Compound; Symmetry; System; Functional; Remark; Result
zinc blende GaP; #216; Os_Ga center, charge 0, spin 1/2, about C3v symmetry, nucleus: Ga with 4 P at 2.36 to 2.37 Å, 3.93 Å from the atom with the most spin, mean of 3 alike; HSE06 hybrid DFT; -; "net spin on the atom (in its Voronoi cell) 0.036 electrons; net s spin on the atom (in its PAW sphere) 0.013 electrons; net p spin on the atom (in its PAW sphere) 0.020 electrons; net d spin on the atom (in its PAW sphere) 0.004 electrons"
diamond cubic Si; -; Al_Si–Au_Si complex, charge 0, spin 1, about C3v symmetry, nucleus: Si with 4 Si at 2.35 to 2.36 Å, 5.94 Å from the atom with the most spin, mean of 6 alike; HSE06 hybrid DFT; the ground state is unsure; "net spin on the atom (in its Voronoi cell) 0.031 electrons; net s spin on the atom (in its PAW sphere) 0.002 electrons; net p spin on the atom (in its PAW sphere) 0.013 electrons; net d spin on the atom (in its PAW sphere) 0.001 electrons"
4H-CSi; #186; vanadium atom occupying a Si lattice site neighboring a H interstitial defect, 4H polytype, charge -1, spin 1/2, on the hexagonal site of Si, about Cs symmetry, nucleus: V with 1 H at 1.66 Å and 4 C at 1.97 to 2.07 Å, part of the defect and with the most spin; PBEsol on HSE06 geometries; a mean over unlike nuclei or directions; net spin on the atom (in its Voronoi cell) 0.862 electrons
hexagonal La2O3; P-3m1; Cr on La's site, charge -1, spin 2, about C1 symmetry, nucleus: Cr with 4 O at 2.00 to 2.11 Å, part of the defect and with the most spin; r2SCAN on HSE06 geometries; -; net spin on the atom (in its Voronoi cell) 3.679 electrons
beta-Si3N4; P63/m; Ge on Si's site next to Hf on Si's site, charge -1, spin 1/2, about C1 symmetry, nucleus: Si with 4 N at 1.68 to 1.78 Å, 2.89 Å from the atom with the most spin, the higher in isotropic coupling's size of 2 such; r2SCAN on HSE06 geometries; this charge is never the stable one; net spin on the atom (in its Voronoi cell) 0.111 electrons
zircon-type HfO4Si; -; F_O–F_O complex, charge +1, spin 1/2, about C2 symmetry, nucleus: Hf with 8 O at 2.11 to 2.27 Å, 3.66 Å from the atom with the most spin, mean of 2 alike; r2SCAN on HSE06 geometries; this charge is never the stable one; net spin on the atom (in its Voronoi cell) 0.005 electrons
monoclinic HfO2; #14; Sc_Hf–V_O complex, charge 0, spin 1/2, on the O site with 3 Hf at a mean 2.08 Å, about C1 symmetry, nucleus: Sc with 6 O at 2.05 to 2.23 Å, part of the defect, 4.1 Å from the atom with the most spin; HSE06 hybrid DFT; -; "net spin on the atom (in its Voronoi cell) 0.154 electrons; net s spin on the atom (in its PAW sphere) 0.006 electrons; net p spin on the atom (in its PAW sphere) 0.009 electrons; net d spin on the atom (in its PAW sphere) 0.054 electrons"
monoclinic ZrO2; P21/c; Sr on Zr's site next to Ta on Zr's site, charge 0, spin 1/2, about C1 symmetry, nucleus: Sr with 7 O at 2.33 to 2.47 Å, part of the defect, 2.38 Å from the atom with the most spin; HSE06 hybrid DFT; this charge is never the stable one; "net spin on the atom (in its Voronoi cell) 0.017 electrons; net s spin on the atom (in its PAW sphere) 0.007 electrons; net p spin on the atom (in its PAW sphere) 0.009 electrons; net d spin on the atom (in its PAW sphere) 0.009 electrons; net f spin on the atom (in its PAW sphere) 0.002 electrons"
HfO4Zr; #7; C_O–Sc_Hf complex, polar orthorhombic phase, Hf and Zr in alternate (001) planes, charge 0, spin 1/2, on the O site with 2 Hf and 1 Zr at a mean 2.11 Å, about C1 symmetry, nucleus: Sc with 6 O at 2.03 to 2.28 Å and 1 C at 2.26 Å, part of the defect, 2.26 Å from the atom with the most spin; r2SCAN on HSE06 geometries; this charge is never the stable one; net spin on the atom (in its Voronoi cell) 0.007 electrons
alpha-Al2O3; R-3c; Ag on Al's site, charge +1, spin 1/2, about C1 symmetry, nucleus: Ag with 6 O at 1.96 to 2.12 Å, part of the defect and with the most spin; PBEsol on HSE06 geometries; -; net spin on the atom (in its Voronoi cell) 0.324 electrons
zinc-blende SiGe; F-43m; Pd on Si's site, an ordered alloy, charge +1, spin 1/2, about C3v symmetry, nucleus: Pd with 4 Ge at 2.43 to 2.45 Å, part of the defect, 2.43 Å from the atom with the most spin; r2SCAN on HSE06 geometries; sensitive to the k-mesh; net spin on the atom (in its Voronoi cell) 0.193 electrons
rutile SnO2; P42/mnm; Nb on Sn's site next to Zn on Sn's site, charge 0, spin 1/2, about Cs symmetry, nucleus: Sn with 6 O at 2.01 to 2.08 Å, 4.7 Å from the atom with the most spin; r2SCAN on HSE06 geometries; -; net spin on the atom (in its Voronoi cell) -0.001 electrons
alpha-quartz SiO2; P3221; Ge on Si's site next to Hf on Si's site, charge -1, spin 1/2, about C1 symmetry, nucleus: Si with 4 O at 1.59 to 1.64 Å, 3.08 Å from the atom with the most spin; r2SCAN on HSE06 geometries; a lower, rearranged state exists; net spin on the atom (in its Voronoi cell) 0.009 electrons
C; Fd-3m; Sn on C's site next to a vacancy of C, charge +1, spin 1/2, about C2h symmetry, nucleus: C with 4 C at 1.51 to 1.56 Å, 1.51 Å from the atom with the most spin, mean of 4 alike; r2SCAN on HSE06 geometries; -; net spin on the atom (in its Voronoi cell) 0.003 electrons
beta-Ga2O3; C2/m; Be on Ga's site next to In on Ga's site, charge +1, spin 1, on the Ga site with 4 O at a mean 1.84 Å and the Ga site with 6 O at a mean 2.00 Å, about C1 symmetry, nucleus: Ga with 6 O at 1.91 to 2.11 Å, 4.19 Å from the atom with the most spin; r2SCAN on HSE06 geometries; -; net spin on the atom (in its Voronoi cell) -0.006 electrons
wurtzite GaN; P63mc; Mn on Ga's site next to a vacancy of N, charge +3, spin 2, about Cs symmetry, nucleus: Ga with 4 N at 1.92 to 1.99 Å, 3.13 Å from the atom with the most spin, mean of 2 alike; r2SCAN on HSE06 geometries; -; net spin on the atom (in its Voronoi cell) 0.003 electrons
w-AlN; -; Zr_Al–Zr_Al complex, charge -1, spin 1/2, about Cs symmetry, nucleus: Zr with 5 N at 2.10 to 2.79 Å, part of the defect, 2.79 Å from the atom with the most spin; r2SCAN on HSE06 geometries; -; net spin on the atom (in its Voronoi cell) 0.173 electrons
diamond-cubic Ge; #227; Pt_Ge center, at the measured lattice, charge +1, spin 1/2, about C3v symmetry, nucleus: Ge with 1 Pt at 2.41 Å and 3 Ge at 2.44 to 2.48 Å, 2.41 Å from the atom with the most spin, mean of 3 alike; r2SCAN on HSE06 geometries; sensitive to the k-mesh; net spin on the atom (in its Voronoi cell) 0.034 electrons
tetragonal SrTiO3; I4/mcm; Pd on Ti's site, charge -1, spin 1/2, about C1 symmetry, nucleus: Pd with 6 O at 1.99 to 2.13 Å, part of the defect and with the most spin; r2SCAN on HSE06 geometries; some of the distortion may be the host's own; net spin on the atom (in its Voronoi cell) 0.610 electrons
O4SiZr; #141; H_i center, charge 0, spin 1/2, about C1 symmetry, nucleus: Si with 4 O at 1.60 to 1.69 Å, 3.87 Å from the atom with the most spin; PBEsol on HSE06 geometries; this charge is never the stable one; net spin on the atom (in its Voronoi cell) 0.001 electrons
bixbyite In2O3; -; Ti_In–Zn_In complex, charge +1, spin 1/2, on the In site with 6 O at a mean 2.19 Å and the In site with 6 O at a mean 2.19 Å, about C1 symmetry, nucleus: Ti with 6 O at 1.88 to 2.16 Å, part of the defect, 5.7 Å from the atom with the most spin; HSE06 hybrid DFT; a lower, rearranged state exists; net spin on the atom (in its Voronoi cell) 0.000 electrons
rutile O2Ti; -; V_O center, charge 0, spin 1, about C1 symmetry, nucleus: Ti with 6 O at 1.98 to 2.05 Å, 7.52 Å from the atom with the most spin; PBEsol on HSE06 geometries; -; net spin on the atom (in its Voronoi cell) 0.399 electrons
zinc blende InP; -; S_P–V_P complex, charge +1, spin 1/2, about C1 symmetry, nucleus: In with 3 P at 2.56 to 2.60 Å and 1 In at 3.22 Å, with the most spin; PBEsol on HSE06 geometries; this charge is never the stable one; net spin on the atom (in its Voronoi cell) 0.231 electrons
zinc-blende GaAs; F-43m; Au on Ga's site, charge +1, spin 3/2, about C3v symmetry, nucleus: As with 3 Ga at 2.45 to 2.46 Å and 1 Au at 2.52 Å, 2.52 Å from the atom with the most spin, mean of 3 alike; r2SCAN on HSE06 geometries; the ground state is unsure; net spin on the atom (in its Voronoi cell) 0.253 electrons
wurtzite OZn; -; Cu_Zn–Na_Zn complex, charge 0, spin 1, about Cs symmetry, nucleus: Cu with 4 O at 1.84 to 1.93 Å, part of the defect and with the most spin; DD-PBE0 on HSE06 geometries; -; net spin on the atom (in its Voronoi cell) 0.989 electrons